First-principles data

## Na3Ba3As2Bi (space group #189)
LDA+SOC results
computed lowest direct bandgap: 0.393 eV

## PbSrPBr (space group #25)
rVV10 results
computed lowest direct bandgap: 1.002 eV

## copper(I) arsenide (Cu3As) (space group #221)
r²SCAN-L results
computed lowest direct bandgap: 0.914 eV

## lithium silver carbide (LiAgC2) (space group #187)
DFT-PBEsol results
computed lowest direct bandgap: 2.057 eV